DFT results

crystal; case; method; remark; result
a-SiO2 with CH3 bonded to surface Si at 4.1 groups/nm²; "Cl atom (in ClF, which has no bond to the surface; bonded to F) of reacted ClF3 (split into ClF (with no bond to the surface), CH3F (with CH3 from the slab, with no bond to the surface) and F (on Si)), coverage 0.69 per nm²"; r²SCAN+rVV10; "one small patch, and a learned potential made the glass; other products may be lower"; "bonded Cl–F distance 1.64 Å; height h above the top non-H atom of the adsorbate-free slab 0.6 Å"
amorphous Al2O3 surface at a coverage of 7.2 OH per nm²; "Cl atom (in ClF; bonded to F, and to O of the surface; accepting an H bond from O) of reacted ClF3 (split into ClFO (with O from the slab, with no bond to the surface) and 2 × F (on Al)), coverage 0.90 per nm²"; r²SCAN+rVV10; "one small patch, and a learned potential made the glass; the surface is metastable, as it has a lower form; other products may be lower"; "bonded Cl–F distance 1.69 Å; length of the Cl-O bond to the substrate 1.52 Å; H···A hydrogen-bond length (accepted from O) 2.32 Å; height h above the top non-H atom of the adsorbate-free slab 0.1 Å"
bare monoclinic ZrO2(-111); "Cl atom (in ClF; bonded to F, and to O of the surface) of reacted ClF3 (split into ClF (on O and Zr) and 2 × F (on Zr)), coverage 0.75 per nm²"; r²SCAN+rVV10; other products may be lower; "bonded Cl–F distance 1.73 Å; length of the Cl-O bond to the substrate 1.50 Å; height h above the top non-H atom of the adsorbate-free slab 1.7 Å"